First-principles data

vdW-DF3-opt2 predicts that GeSbAsTe in R3m has an energy of formation of 0.0 eV/atom. r²SCAN+rVV10 predicts that Na3Mn3SbP2 in P4/nmm has an energy of formation of -0.6 eV/atom. r2SCAN gives GePN3 in P21 an energy of formation of -0.3 eV/atom. PBE gives mercury(II) selenide in Pa-3 an energy of formation of -0.1 eV/atom. As measured, HgSe (F-43m) has a formation enthalpy of -0.224 eV/atom.